Simulation summary

When polar orthorhombic (Pca21) Hf0.5Zr0.5O2 with uncompensated vacancies on 3.12% of the O sites ((111) film at +2% biaxial strain, one quasi-random Hf16Zr16O62 cell, single domain, axis 1 the long one and 3 along the polarization as counted from fluorite) is calculated with DFT-LDA (remark: not checked against measurements), the second-order elastic constant C44 is 84 GPa, the second-order elastic constant C55 is 83 GPa and the second-order elastic constant C66 is 122 GPa. We ran LC-ωPBE-D3(BJ)/SMD//B3LYP-D4 on water-induced Ga–N bond scission in aqueous Ga(OH)2(H2O)-NH2 (a molecular model of GaN) (hydrolytic cleavage in neat water with 3 additional explicit waters) (remark: this method missed its lab check; includes the metal's uptake of water; the metal may hold too few waters) and found that its ΔG(separated reactants → reactant complex) at 25 °C is 12.1 kJ mol⁻¹, its ΔG‡ (Ga–N cleavage, 25 °C, vs. separated reactants) is 54.0 kJ mol⁻¹ and its free energy of the product complex with respect to the isolated reactants at 25 °C is 13.3 kJ mol⁻¹. When dissociation of adsorbed cyclo[CH(SiI3)CHCHCHCH] into adsorbed Cp and adsorbed SiI3 on Si-terminated C54-TiSi2(111) is calculated with harmonic transition-state theory on RPBE//rev-vdW-DF2 (remark: a lower path, on which other bonds change too, may exist), the log10 of the reactive uptake coefficient per gas-surface collision at T = 300 °C is -17.4. When the reaction [C4H9O3P]H* + HfCp2Me2 → [C4H9O3P]Hf(C5H5)2Me* + CH4 (HfCp2Me2 = bis(cyclopentadienyl)dimethylhafnium) at a full inhibitor layer of butylphosphonic acid (bound by BuPO3H2 + OH* → PC4H10O3* + H2O; 3.4 per nm²) on OH-terminated amorphous SiO2 (4.1 OH nm⁻²) (simulation cell cross-section 1.45 nm²) is calculated with rev-vdW-DF2//r2SCAN+rVV10 (remark: not checked against measurements; one patch of a glass that a learned potential made; the slab has a lower form), the transition-state energy referenced to the reactants at infinite separation is -0.06 eV, the activation energy E_a referenced to the adsorbed state is 0.71 eV, the E(adsorbed products) − E(separated reactants) is -1.78 eV and the reaction energy from the separated reactants to the separated products is -1.96 eV. We ran LAK on r2SCAN geometries on an O atom (bonded to 1 In, 1 Ga and 2 Zn; 2.45 Å from the defect) at an O vacancy holding one H (charge +1; as H on metal; the missing O was bonded to 2 Ga and 2 Zn; nearest metals Ga at 1.8 Å, Ga at 2.3 Å, Zn at 2.3 Å, Zn at 2.5 Å and Zn at 3.2 Å) in amorphous indium gallium zinc oxide with an atomic ratio of In:Ga:Zn = 1:3:6 (remark: such values missed their lab check; a learned potential made the glass) and found that its oxygen-17 quadrupolar coupling C_Q is 3.46 MHz. We ran r2SCAN meta-GGA on platinum on the silicon site (Pt_Si) in zinc-blende GeSi and found that its Bader charge on Pt for defect charge state q = +1 is -0.73 e, its Bader charge on Pt for defect charge state q = 0 is -0.79 e and its Bader charge on Pt for defect charge state q = -1 is -0.87 e. We ran r2SCAN-D4//ωB97X-D3(BJ) on the gas-phase dissociative ionization e⁻ + SiHMeCl → SiHCl⁺ + CH3 + 2 e⁻ (remark: not checked against measurements) and found that its thermodynamic threshold energy at 0 K is 11.48 eV. When the gas-phase dissociation MgCl(NEt2) → Mg(NEt2) + Cl is calculated with PBE0-D3(BJ)//ωB97X-D3(BJ) (remark: not checked against measurements), the D_0 is 4.79 eV. When an In atom (bonded to 6 O at 2.13 to 2.35 Å) in amorphous In-Ga-Zn oxide (In:Ga:Zn = 3:1:2) (defect-free, quenched sample 2) is calculated with HSE06 on r2SCAN geometries (remark: such values missed their lab check, which had only other elements; a learned potential made the glass), the C_Q (e²qQ/h) of ¹¹⁵In is -153 MHz. We ran r2SCAN+rVV10 on the clean Ni(111) surface after uptake of 19.2 Cl atoms/nm² (0.62 nm^2 surface supercell) (remark: a lower structure may exist; a rebuilt layer, which a real surface needn't reach; from a provisional projection) and found that its initial mean ICOHP of intact Ni–Ni backbonds, surface Ni later bonded to 2 added Cl is -1.06 eV and its final-state average ICOHP of the unbroken back bonds to Ni of surface Ni atoms having 2 added Cl neighbors is -0.97 eV. We ran B2GP-PLYP-D3(BJ)//ωB97X-D3(BJ) on the gas-phase dissociative electron attachment e⁻ + Al(SiMe3)Cl2 → Al(SiMe3)Cl⁻ + Cl (remark: not checked against measurements) and found that its thermodynamic threshold energy at 0 K is 3.50 eV. We ran r2SCAN with semicore states on an O atom (bonded to 2 In and 2 Ga at 1.86 to 2.56 Å) in a-In-Ga-O (cation ratio In:Ga = 1:2) (non-defective cell, melt-quench realization 1) (remark: such values missed their lab check; a learned potential made the glass) and found that its oxygen-17 quadrupolar coupling C_Q is 3.68 MHz. We ran r2SCAN meta-GGA on Sn on In's site next to interstitial O in InGaZnO4 (P2/m) (Ga and Zn ordered in rows, charge +1, on the In site with 6 O at 2.15 to 2.21 Å and the O site with 1 Ga at 1.94 Å and 3 In at 2.21 to 2.23 Å, atom: O with 1 O at 1.45 Å, 1 Sn at 2.06 Å and 1 In at 2.14 Å, bonded to the defect's own O) and found that its net Bader charge on O in the ground state is -0.71 e and its change in O Bader charge relative to the perfect crystal is 0.59 e. When the hop of a single Ir impurity into an adjacent Rh vacancy in Rh (Fm-3m, cubic) (2.69 Å hop along (0, 0.5, 0.5) in fractional coordinates) is calculated with PBEsol + a wind-force scattering model (remark: the same calculation in r2SCAN missed its lab check; the calculated sign isn't robust; its sign is often wrong in transition metals), the K (= Z*_w·ρ, j ∥ jump direction, negative along the electron flow) is 9 μΩ cm. When the gas-phase dissociative ionization e⁻ + CrS3 → CrS2 + S⁺ + 2 e⁻ is calculated with ωB97M-V//ωB97X-D3(BJ) (remark: not checked against measurements; unsure, as CCSD(T) disagrees; spin-contaminated), the thermodynamic threshold energy at 0 K is 13.22 eV. When gaseous ZnPh (name: phenylzinc) is calculated with B2GP-PLYP-D3(BJ)//ωB97X-D3(BJ) (remark: not checked against measurements), the IP_vert is 7.18 eV, the adiabatic IP is 7.06 eV, the vertical EA is 0.99 eV, the adiabatic electron affinity (AEA) is 1.13 eV and the vertical detachment energy of the anion is 1.28 eV. We ran rev-vdW-DF2 on karelianite (V2O3) (remark: open d shells are described poorly without a U) and found that its energy above this structure for a polymorph in space group Ia-3 is 0.074 eV atom⁻¹. When the gas-phase dissociation SiMe2(NEt2) → SiMe(NEt2) + CH3 is calculated with r2SCAN-D4//ωB97X-D3(BJ) (remark: not checked against measurements), the D_0 is 2.12 eV. We ran PBE0-D3(BJ) on the gas-phase reaction MoO2F2 → MoO2F + F and found that its length of the Mo-F bond to the dissociating ligand before dissociation is 1.838 Å, its sum of Wiberg-Mayer bond orders to the leaving ligand is 0.71, its relaxed force constant of the bond that breaks is 467 N/m, its Bader fragment charge of the leaving ligand before dissociation is -0.62 e and its electronic bond dissociation energy without fragment relaxation is 559 kJ mol⁻¹. When an O atom (bonded to 2 In and 1 Ga; 2.62 Å from the defect) at interstitial H (charge +1; as a hydroxyl; nearest metals Ga at 2.3 Å, Zn at 2.5 Å, Zn at 2.9 Å, In at 3.0 Å and In at 3.1 Å) in amorphous In-Ga-Zn oxide (In:Ga:Zn = 2:2:1) is calculated with LAK on r2SCAN geometries (remark: such values missed their lab check; a learned potential made the glass), the oxygen-17 quadrupolar coupling C_Q is -3.44 MHz. We ran r2SCAN+rVV10 on the reaction C2H2(g) → C2H2* (addition to dangling bonds; one C atom bonds to each site) at the two atoms of one dimer (bare Si and bare Si) on otherwise H-covered 3C-SiC(001)-2×1 (1.52 nm² cell) (remark: not checked against measurements; one of the step's bonds has already formed) and found that its adsorption energy before reaction (negative if bound) is -1.42 eV. When the decomposition of surface-bound CCCC to 2 surface-bound C2 fragments on aluminum/iridium-terminated IrAl(110) is calculated with harmonic transition-state theory on r2SCAN+rVV10//rev-vdW-DF2 (remark: the same calculation in rev-vdW-DF2 missed its lab check on barriers), the log10 of the forward rate constant in s⁻¹ at 200 °C is -2.0, the log10 of the forward rate constant in s⁻¹ at 300 °C is 0.7, the log10 of the forward rate constant in s⁻¹ at 400 °C is 2.5 and the log10(k_rev/s⁻¹) at 300 °C, per site at unit coverages is -6.2. We ran PBE0-D3(BJ) on the gas-phase reaction ZnPh2 → ZnPh + Ph (remark: not checked against measurements) and found that its bond dissociation enthalpy (BDE) at 298 K is 334.2 kJ mol⁻¹ and its ΔS of reaction at T = 298 K and p = 1 bar is 186 J/(mol K). We ran r2SCAN+rVV10 on the reaction Si-N + H2O → Si-OH + H-N of one molecule with one Si-N bond in amorphous SiBCN with 8 at.% H (Si28B24N54C8H10 model) (one representative reaction site, r(Si–N) = 1.71 Å, first shell of attacked Si: 3 N + 1 C, of leaving N: 1 H + 2 Si, at 114° and 128° from the N–Si bond) (remark: this method missed its lab check on reaction energies; the glass is a bond-switching model; this glass's gap and easiest reactions may be those of defects; the attacked bond doesn't fully break) and found that its change in Gibbs free energy on reaction at 1 bar per gaseous species and 25 °C is 1.68 eV, its change in Gibbs free energy on reaction at 1 bar per gaseous species and 400 °C is 2.31 eV and its change in Gibbs free energy on reaction at 1 bar per gaseous species and 900 °C is 3.11 eV.